Calculated properties

Compound & Symmetry & Case & Method & Remark & Result & observed \\
\hline
Sn2SrZn2 & P21/m, #11 & - & PET-OMAD-S (machine-learned potential) & - & cell volume per atom 23.6 Å³ per atom & - \\
AgLaS2SrTe & Cmcm, #63 & neutral tellurium on the sulfur site, 36-atom supercell, referenced to the pure elements & DFT-HSE06 & - & defect formation enthalpy ΔH_f 0.72 eV & - \\
CrGeMnV & F-43m, #216 & neutral vanadium on the germanium site, 32-atom supercell, referenced to the pure elements & DFT-PBEsol & doubtful & defect formation enthalpy ΔH_f -0.15 eV & - \\
ScRhAs & Pnma & (001) surface, 15.0 Å film & vdW-DF-C09 & - & density of electronic states g(E) within roughly 0.2 eV on either side of the Fermi level 0.773 states/eV per atom & - \\
GdFe2B2 & I4/mmm & (101) surface, 10.0 Å film & SevenNet-0 (machine-learned potential) & - & surface energy per unit area 1.89 J/m2 & - \\
MoSi6Zr2 & C222, #21 & neutral zirconium vacancy, 36-atom supercell, referenced to the pure elements & DFT-HSE06 & doubtful: it includes the strain energy of another functional's geometry & defect formation enthalpy ΔH_f 4.58 eV & - \\
Mg2MnNi3 & P63/mmc, #194 & - & PET-OMat-S (machine-learned potential) & - & C44 46.42 GPa; ν_VRH 0.214; polycrystalline P-wave velocity 5.402 km s⁻¹; shear sound speed (polycrystalline) 3.259 km s⁻¹; θ_D from elastic constants 449.9 K & - \\
Sb4As2Te3S & Cm & - & r2SCAN+D3(BJ) & - & mass density 5.969 g/cm³; mean nearest-neighbour (NN) spacing 2.643 Å; a 11.61 Å; lattice constant b 4.122 Å; unit-cell edge length c 13.32 Å; conventional unit cell angle β 113.4 degrees & - \\
Pt2Se3Te & P21/m & sheet, 2 layers & MS-B86bl & - & computed band-gap energy 0.00 eV & - \\
TiRuZn & I4mm & neutral Zn-on-Ru antisite, 27-atom cell & DFT-r2SCAN & - & mean outward relaxation of the nearest neighbours around the defect 0.005 Å; largest host-atom relaxation distance 0.077 Å & - \\
Al4Ca2InPt3 & P-4m2, #115 & neutral platinum vacancy (5-fold site), 30-atom supercell, referenced to the pure elements & DFT-r2SCAN & - & defect formation enthalpy ΔH_f 3.49 eV & - \\
As2BaO8Pt & P-3, #147 & - & DFT-r2SCAN & - & a 4.952 Å; unit-cell edge length c 7.946 Å & - \\
LaSSeY & R3m, #160 & neutral sulfur vacancy, 28 atoms/cell & r2SCAN+SOC & - & density of electronic states g(E) within roughly 0.4 eV on either side of the Fermi level 0.505 states/eV per atom & - \\
WSeS (tungsten sulfoselenide) & C2/m, #12 & - & GFN1-xTB (tight binding) & doubtful & hole eff. mass (directional harmonic avg.) 1.016 m0 & - \\
(0 0 1) MnPt2Zn8 surface & Immm, #71 & 10.5 Å thick film & SOGGA & not the ground state & density of electronic states g(E) within roughly 0.2 eV on either side of the Fermi level 0.448 states/eV per atom; highest spin moment of any atom 3.219 Bohr magnetons & - \\
Co7Fe8Ni & I4/mmm, #139 & neutral cobalt vacancy (site 4 of 4), 32 atoms/cell & r2SCAN+rVV10 & - & density of electronic states g(E) within roughly 0.4 eV on either side of the Fermi level 0.557 states/eV per atom; near-E_F spin polarization -52.04 %; total spin moment m_s of the cell 73.72 Bohr magnetons; highest spin moment of any atom 3.163 Bohr magnetons & - \\
As2Zr3 & Pnma, #62 & - & DFT (LDA) & - & density of electronic states g(E) within roughly 0.4 eV on either side of the Fermi level 0.551 states/eV per atom & - \\
PdAl2 & Fm-3m & Li substituting for Al, 1 in 32 & PET-OMat-S (machine-learned potential) & - & substitution energy 0.53 eV & - \\
Hf12IrPt3 & Fm-3, #202 & - & PET-MAD-S 1.6 (machine-learned potential) & - & shear modulus (VRH average) 15.27 GPa; Hill-averaged Young's modulus 44.05 GPa; highest Γ-point phonon frequency of the simulation cell 204.7 1/cm; ΔE_mix vs. Pm-3n Hf3Pt and Pm-3n Hf3Ir -3.403 meV per atom; ν_VRH 0.442 & - \\
Zr2IrNiGe4 & Pm & - & DFT-r2SCAN & - & density of electronic states g(E) within roughly 0.4 eV on either side of the Fermi level 0.366 states/eV per atom & - \\
Al6FeSi2 & P-62m, #189 & germanium on the silicon site, on 1 of 6 sublattice sites & DFT-PBEsol & - & substitution energy -0.03 eV & - \\
GeS & - & In substituting for Ge in a sheet, 1 in 16 & HISS & - & computed maximum bandgap in the neighbourhood of the Fermi energy 1.839 eV; computed HOMO-LUMO energy gap ΔE_HL 1.839 eV; total spin moment m_s of the cell 1 Bohr magnetons; highest spin moment of any atom 0.221 Bohr magnetons & - \\
gallium-III & I4/mmm, #139 & - & HISS & - & computed band-gap energy 0.00 eV & Ga (phase not stated): band gap = 0 eV (a metal, no gap) \\
GaInP2 & R-3m, #166 & - & DFT-r2SCAN & - & computed band-gap energy 0.18 eV & GaInP2 (phase not stated): band gap = 1.83 eV (p-type layer in tandem cell) \\
(1 0 0) Al4CoRu3 surface & I4/mmm, #139 & 6.2 Å thick film & vdW-DF-cx & - & electron work function 4.70 eV & - \\
Cr2WMoN4 & P-6m2 & (11-20) surface, 4.2 Å film & PBEsol+DMFT & - & maximum PM-phase persistent d-shell moment 0.806 Bohr magnetons; maximum short-time (τ = 0) d-shell moment 2.126 Bohr magnetons; ratio of the quasiparticle effective mass to the band mass 1.609 & - \\
B2 RuTi & Pm-3m, #221 & rhodium on the ruthenium site, on 1 of 16 sublattice sites & vdW-DF-cx & - & density of electronic states g(E) within roughly 0.4 eV on either side of the Fermi level 0.387 states/eV per atom & - \\
Al2Ni2Sc & P4/nmm, #129 & - & r2SCAN+SOC & - & density of electronic states g(E) within roughly 0.4 eV on either side of the Fermi level 0.627 states/eV per atom & - \\
SrCaNF & R3m & Br substituting for F, 1 in 13 & DFT-PBEsol & - & computed maximum bandgap in the neighbourhood of the Fermi energy 1.790 eV; computed HOMO-LUMO energy gap ΔE_HL 1.790 eV & - \\
AgNi4Zr & F-43m, #216 & neutral silver vacancy, 24-atom supercell, referenced to the pure elements & r2SCAN+rVV10 & - & defect formation enthalpy ΔH_f 1.84 eV & - \\
Ca3MgO8 & R-3, #148 & - & SevenNet-l3i5 (machine-learned potential) & - & cell volume per atom 12.5 Å³ per atom & - \\
Bi3Ga4S8Sb & R-3m, #166 & - & DFT (LDA) & doubtful: it includes the strain energy of another functional's geometry & ΔE_mix vs. R-3m GaBiS2 and R-3m GaSbS2 -0.714 meV per atom & - \\